Simulation summary

Calculations on the band of the O-H stretch of OH bonded to Hf (one mode per cell) at the reacting site before the step O-H* + TiCl4 → O-TiCl3* + HCl on hydroxylated monoclinic HfO₂(-111) with terminal and bridging OH densities of 2.3 and 2.3 nm⁻² respectively (simulation cell of 1.3 nm²) with GGA-PBEsol (remark: not checked against measurements; rough, from few k-points) yield a per-cell infrared absorption intensity summed over x and y in the surface plane of 10 km/mol.

With GGA-PBEsol, we obtain for the band of the Al-O stretch of OH bonded to two Al (one mode per cell) at the reacting site after the step O-H* + SiCl4 → O-SiCl3* + HCl on hydroxylated α-Al₂O₃(0001) (15.3 bridging OH/nm²) (simulation cell of 1.4 nm²) (remark: not checked against measurements; the product may have lower forms; less sure, as it couples to atoms that were held) an IR intensity per cell with the field normal to the surface of 22 km/mol.

With rev-vdW-DF2, we obtain for the band of the symmetric Si-O stretch of O bonded to two Si (mixed with the symmetric Si-C stretch of CH3 bonded to Si; one mode per cell) at the reacting site after the step O-H* + SiMe3(NMe2) → O-SiMe3* + HNMe2 on Si(100)-(2×1), with one OH and one H on each dimer, and every OH on the same side of the row (1.2 nm² cell) (remark: not checked against measurements; the product may have lower forms) an IR intensity per cell with the field normal to the surface of 0.2 km/mol.

Calculations on the band of the bend of OH bonded to Si (mixed with the Si-O stretch of OH bonded to Si; one mode per cell) at the reacting site before the step O-Hf(OMe)3* → O-HfH(OMe)2* + H2C=O (earlier: Hf(OMe)4 monomer binds at O-H and loses OMe as MeOH) on OH-terminated α-cristobalite SiO₂(101) with 4.9 single Si-OH groups per nm² (simulation cell of 1.6 nm²) with rev-vdW-DF2 (remark: not checked against measurements) yield an IR intensity per cell with the field normal to the surface of 50 km/mol.

With r2SCAN+rVV10, we obtain for the band of the bend of SiH bonded to three C (6 modes per cell) beside the reacting site before the step SiH4(g) → SiH3* + H* (at two bonded surface atoms (bare Si and bare C)) on H-terminated 4H-SiC(11-20) (apart from the reaction site) (simulation cell of 1.1 nm²) (remark: not checked against measurements; less sure, as it couples to atoms that were held) an IR intensity per cell with the field normal to the surface of 17 km/mol.

With GGA-PBEsol, we obtain for the band of the skeletal bend at SiH2 bonded to N and O (mixed with the skeletal bend at N bonded to two C and Si; N-Si stretch of SiH2 bonded to N and O; one mode per cell) at the reacting site before the step O-H* + O-SiH2(NEt2)* → (O)2SiH2* + HNEt2 (earlier: SiH2(NEt2)2 binds at O-H and loses NEt2 as HNEt2) on amorphous InGaZnO₄ surface with 6.9 OH groups per nm² (simulation cell of 1.2 nm²) (remark: not checked against measurements; one small patch, and a learned potential made the glass) an IR intensity per cell with the field normal to the surface of 0.1 km/mol.

With rev-vdW-DF2, we obtain for the band of the rock of NH2 bonded to Si (mixed with the motion of the slab's own bonds; 7 modes per cell) at the reacting site before the step N-H* + MoCl5 → N-MoCl4* + HCl on β-phase Si₃N₄ (0001) surface with areal densities of 6.0 NH₂/nm² and 6.0 NH/nm² (simulation cell of 1.5 nm²) (remark: not checked against measurements) an IR intensity per cell with the field normal to the surface of 9.6 km/mol.

With GGA-PBEsol, we obtain for the band of the Mo-F stretch of F bonded to Mo and Rh (the higher in wavenumber of 2 such; one mode per cell) at the reacting site after the step MoF6 → MoF5* + F* on pristine Rh(111) (simulation cell of 1.0 nm²) (remark: not checked against measurements; the product may have lower forms) an IR intensity per cell with the field normal to the surface of 19 km/mol.

Calculations on the band of the antisymmetric C-H stretch of CH3 bonded to three Ru (2 modes per cell) at the reacting site after the step NMe2* → NMe* + CH3* (earlier: NMe2 is adsorbed alone) on pristine Ru(0001) (simulation cell of 1.0 nm²) with r2SCAN+rVV10 (remark: not checked against measurements; the product may have lower forms) yield an IR intensity per cell with the field normal to the surface of 0.1 km/mol.

With GGA-PBEsol, we obtain for the band of the up-and-down vibration of H bonded to three Co (mixed with the in-plane vibration of H bonded to three Co; 16 modes per cell) on Co(0001), with a full layer of H in fcc hollows (simulation cell of 0.8 nm²) (remark: not checked against measurements) an IR intensity per cell with the field normal to the surface of 0.0 km/mol.

Calculations on the band of the skeletal bend at CH bonded to Al and two C (mixed with the skeletal bend at CH bonded to two C; one mode per cell) at the reacting site after the step RuCp2 → Ru(C5H5)* + C5H5* on pristine Al(111) (simulation cell of 1.1 nm²) with r2SCAN+rVV10 (remark: not checked against measurements; the product may have lower forms) yield an IR intensity per cell with the field normal to the surface of 1.5 km/mol.

With rev-vdW-DF2, we obtain for the band of the scissor of BH2 bonded to two Ge (one mode per cell) at the reacting site after the step B2H6(g) → BH3* + BH3(g) (at two bonded surface atoms (bare Ge and bare Ge)) on otherwise H-covered Ge(110) (1.4 nm² cell) (remark: not checked against measurements; the product may have lower forms) an IR intensity per cell with the field normal to the surface of 32 km/mol.